DFT results

AuSnSb [P2_13], (001) slab, film thickness 13.3 Å
functional: r2SCAN+SOC
remark: doubtful
DOS near E_F (about ±0.2 eV): 0.287 states/eV per atom

CoAu2CuSn4 [P3m1], (11-20) slab, film thickness 6.2 Å
functional: HSE
DOS near E_F (about ±0.2 eV): 0.450 states/eV per atom

TaWMo2 [Immm], (010) slab, film thickness 9.0 Å
functional: GGA-PBEsol
DOS near E_F (about ±0.2 eV): 0.713 states/eV per atom

AuBi [Fm-3m], (110) surface, 6.2 Å film
functional: v2-sregTM
remark: doubtful
DOS near E_F (about ±0.2 eV): 0.408 states/eV per atom

Hf5C4N [C2/m], (100) slab, film thickness 14.1 Å
functional: r2SCAN+D3(BJ)
DOS near E_F (about ±0.2 eV): 0.307 states/eV per atom

La4AsTe3 [R-3m]
functional: GGA-PBEsol
DOS near E_F (about ±0.2 eV): 0.532 states/eV per atom
arithmetic mean of the Voigt and Reuss shear moduli: 30.16 GPa
modulus of elasticity (Hill average): 78.16 GPa
elastic constant C11: 103.2 GPa
elastic constant C12: 33.09 GPa
elastic constant C13: 54.75 GPa

La2IrGe, (100) slab, thickness ≈ 11 Å, indices referred to the ordered cell, Sc substituted for the outermost La
functional: rVV10
DOS near E_F (about ±0.2 eV): 1.150 states/eV per atom

CaWF6 [Fm-3m]
functional: GGA-PBEsol
DOS near E_F (about ±0.2 eV): 1.805 states/eV per atom

LiReO3 [R3c], (11-20) slab, film thickness 5.1 Å
functional: r²SCAN
DOS near E_F (about ±0.2 eV): 0.344 states/eV per atom

Hf4TiN5 [I4/m], (001) surface, 4.5 Å film
functional: HSE
DOS near E_F (about ±0.2 eV): 0.446 states/eV per atom

BaCu2GaS4 [I-42m]
functional: r²SCAN
DOS near E_F (about ±0.2 eV): 0.480 states/eV per atom

Co2PdNi2 [R-3m], (10-11) slab, film thickness 4.4 Å
functional: GGA-PBEsol
DOS near E_F (about ±0.2 eV): 1.466 states/eV per atom
spin polarisation near the Fermi level: -76.06 %
maximum local spin moment: 1.893 μ_B

TaMoN2 [P-3m1]
functional: GGA-PBEsol
DOS near E_F (about ±0.2 eV): 0.383 states/eV per atom
average Fermi velocity: 6.279 10⁵ m/s

Ti2WGe2 [P4/mbm], (100) slab, film thickness 13.2 Å
functional: r2SCAN+SOC
DOS near E_F (about ±0.2 eV): 0.577 states/eV per atom

Pt4In [I4/m], (100) surface, 12.5 Å film
functional: r2SCAN+SOC
DOS near E_F (about ±0.2 eV): 0.776 states/eV per atom

Ta8Ni [I4/mmm]
functional: r²SCAN
DOS near E_F (about ±0.2 eV): 0.802 states/eV per atom

HfZr2Ga2 [P4/mbm], (100) slab, film thickness 10.8 Å
functional: optB88-vdW
DOS near E_F (about ±0.2 eV): 1.265 states/eV per atom

TaPt2S2Se4 [Cm], two-dimensional crystal, 2 monolayers
functional: DFT-LDA
DOS near E_F (about ±0.2 eV): 0.442 states/eV per atom

SrRu2SiP [I4mm], (100) slab, film thickness 8.2 Å
functional: GGA-PBEsol
DOS near E_F (about ±0.2 eV): 0.637 states/eV per atom

W3CrB4 [Imm2], (100) slab, film thickness 7.7 Å
functional: GGA-PBEsol
DOS near E_F (about ±0.2 eV): 0.671 states/eV per atom

Al5Se8, (001) slab, around 10 Å in thickness
functional: HSE
DOS near E_F (about ±0.2 eV): 0.212 states/eV per atom

V3Ru [Fm-3m]
functional: DFT-LDA
DOS near E_F (about ±0.2 eV): 0.572 states/eV per atom
average Fermi velocity: 4.898 10⁵ m/s

Ag4Cu5 [P-1]
functional: r2SCAN+rVV10
DOS near E_F (about ±0.2 eV): 0.266 states/eV per atom

Zr3Mn3Ge2Si [P-62m]
functional: GGA-PBEsol
DOS near E_F (about ±0.2 eV): 0.902 states/eV per atom
spin polarisation near the Fermi level: -15.45 %
arithmetic mean of the Voigt and Reuss shear moduli: 78.46 GPa
modulus of elasticity (Hill average): 184.4 GPa
elastic constant C11: 181.1 GPa
elastic constant C12: 34.19 GPa

PdZrAs2 [P4/nmm], (100) slab, film thickness 7.7 Å
functional: r²SCAN
DOS near E_F (about ±0.2 eV): 0.568 states/eV per atom

W8Cr [I4/mmm]
functional: GGA-PBEsol
DOS near E_F (about ±0.2 eV): 0.500 states/eV per atom
arithmetic mean of the Voigt and Reuss shear moduli: 150.4 GPa
modulus of elasticity (Hill average): 389.5 GPa
elastic constant C11: 537.8 GPa
elastic constant C12: 204.9 GPa
elastic constant C13: 206.4 GPa

TaCo5 [Cmmm], (100) slab, film thickness 5.3 Å
functional: GGA-PBEsol
DOS near E_F (about ±0.2 eV): 1.489 states/eV per atom
spin polarisation near the Fermi level: -65.26 %
maximum local spin moment: 1.726 μ_B

MoPt4 [I4/m]
functional: HISS
DOS near E_F (about ±0.2 eV): 0.628 states/eV per atom

PtAg3Zn4 [P4/mmm]
functional: HSE
DOS near E_F (about ±0.2 eV): 0.255 states/eV per atom

Si2Te [Cmcm]
functional: r²SCAN
DOS near E_F (about ±0.2 eV): 0.080 states/eV per atom

PdAuAgCu [P4mm], (110) slab, film thickness 8.1 Å
functional: v2-sregTM
remark: doubtful
DOS near E_F (about ±0.2 eV): 0.407 states/eV per atom

TaNi7As2 [I4/mmm], (100) slab, film thickness 3.7 Å
functional: SOGGA
DOS near E_F (about ±0.2 eV): 0.706 states/eV per atom